TaWMo3N5 in P3m1 by OFR2 → density of states within about 0.4 eV of the Fermi level 0.508 states/eV per atom
LiBi in P4/mmm, Sn substituting for Bi, 1 in 16 by SCAN → density of states within about 0.4 eV of the Fermi level 0.327 states/eV per atom